[DD-PBE0 on r²SCAN geometries] extra antimony atom in fluorosilicate glass (SiOF) with F content of 7%, charge q = +2, EF − E_VBM = Eg/2, mean of the per-cell minimum-energy sites (remark: not checked against measurements; the glass is a bond-switching model): formation energy with μ_Sb set to the energy of an isolated Sb atom = 1.70 eV
[rev-vdW-DF2 on r²SCAN+rVV10 geometries] phosphosilicate glass with one P to eight Si (modelled as Si32P4O74), one HCl molecule, at one cell's lowest site, centred 3.06 Å from the nearest atom of the undisturbed glass, closest contact H to O 1.86 Å (remark: not checked against measurements; the glass is a bond-switching model; for the intact gas, which may also react with the glass): ΔE_sol (free gas → dissolved state, negative if exothermic) = -0.38 eV
[r²SCAN on r²SCAN+rVV10 geometries] a-SiO2 (1 OH per 6 Si, Si36O75H6 supercell), one NH3 molecule, site of lowest insertion energy in one supercell, nearest atom of the unperturbed glass 2.25 Å from its center, tightest contact N–H 1.60 Å (remark: not checked against measurements; the glass is a bond-switching model): ΔE_sol (free gas → dissolved state, negative if exothermic) = -0.64 eV
[DD-PBE0 on r²SCAN geometries] an extra Cu atom in amorphous Si4O5N2, charge -1, Fermi level at mid-gap, mean over cells' lowest sites (remark: not checked against measurements; a learned potential made the glass): formation energy with μ_Cu set to the energy of an isolated Cu atom = -0.94 eV
[PBEsol on r²SCAN geometries] an extra Ga atom in amorphous SiO2, charge 0, mean over cells' lowest sites (remark: not checked against measurements; a learned potential made the glass): solution energy relative to bulk Ga = 2.66 eV, formation energy with μ_Ga set to the energy of an isolated Ga atom = -0.40 eV
[DFT (r2SCAN)] tetragonal TiAlN2 (I41/amd, no. 141), Cu_i, ordered alloy (remark: not checked against measurements): solution energy of Cu relative to bulk Cu = 7.88 eV
[PBEsol on rescaled r²SCAN geometries] cubic Ir (Fm-3m, no. 225), Cl_i, most stable position, Cl coordination: 4 Ir, Cl source: Cl2(g) (remark: not checked against measurements; the small cell strains the interstitial, raising its energy): solution energy E_sol excluding zero-point energy = 8.25 eV, ΔE_sol (with r2SCAN ZPE correction) = 8.33 eV
[r²SCAN on r²SCAN+rVV10 geometries] amorphous phase of TiO2, one Ar atom, site of lowest insertion energy in one supercell, nearest atom of the unperturbed glass 2.3 Å from its center, tightest contact Ar–O 2.58 Å (remark: not checked against measurements; a learned potential made the glass): ΔE_sol (free gas → dissolved state, negative if exothermic) = 1.52 eV
[PBEsol on r²SCAN geometries] an extra Cu atom in hydrogenated amorphous silicon nitride (SiN:H) with 20% H, charge 0, mean over cells' lowest sites (remark: not checked against measurements; the glass is a bond-switching model; the glass settled further in some cells; the guest binds to a flaw of the glass in some cells): solution energy relative to bulk Cu = 2.06 eV, formation energy with μ_Cu set to the energy of an isolated Cu atom = -2.02 eV
[RPBE on r²SCAN geometries] cubic Al3Sc (Pm-3m, no. 221), La_Sc (remark: not checked against measurements): solution energy of La relative to bulk La and bulk Sc = 1.07 eV
[DD-PBE0 on r²SCAN geometries] extra ruthenium atom in fluorosilicate glass (SiOF) with F content of 7%, charge q = +3, EF − E_VBM = Eg/2, mean of the per-cell minimum-energy sites (remark: not checked against measurements; the glass is a bond-switching model): formation energy with μ_Ru set to the energy of an isolated Ru atom = 4.13 eV
[r²SCAN on r²SCAN+rVV10 geometries] amorphous phase of Si2N2O, one He atom, site of lowest insertion energy in one supercell, nearest atom of the unperturbed glass 2.75 Å from its center, tightest contact He–O 2.76 Å (remark: not checked against measurements; a learned potential made the glass): ΔE_sol (free gas → dissolved state, negative if exothermic) = 0.03 eV
[r²SCAN on r²SCAN+rVV10 geometries] hydrogenated silicon nitride glass (SiN:H, H atomic fraction 20%) represented by Si44N62H26, one He atom, site of lowest insertion energy in one supercell, nearest atom of the unperturbed glass 2.11 Å from its center, tightest contact He–H 2.13 Å (remark: not checked against measurements; the glass is a bond-switching model): ΔE_sol (free gas → dissolved state, negative if exothermic) = 0.10 eV
[RPBE on rescaled r²SCAN geometries] cubic HfN (Fm-3m, no. 225), bound F–vacancy pair, with the vacancy on the N site,, F coordinated by 6 Hf, vacancy formation energy included, F referenced to F2 gas and removed N to elemental N (remark: not checked against measurements): solution energy E_sol excluding zero-point energy = 0.99 eV, ΔE_sol (with r2SCAN ZPE correction) = 0.99 eV
[rev-vdW-DF2 on r²SCAN+rVV10 geometries] a-SiCN:H (39 at.% H, Si36N22C28H54), one Ne atom, site of lowest insertion energy in one supercell, nearest atom of the unperturbed glass 2.72 Å from its center, tightest contact Ne–H 2.73 Å (remark: not checked against measurements; the glass is a bond-switching model): ΔE_sol (free gas → dissolved state, negative if exothermic) = -0.09 eV
[DFT (r2SCAN)] boron interstitial in amorphous Ti37Al27C36, optimized from starting points in the largest free-volume pockets, avg. over sites (remark: not checked against measurements; a learned potential made the glass; the glass settled further at some sites): solution energy relative to bulk B = 0.02 eV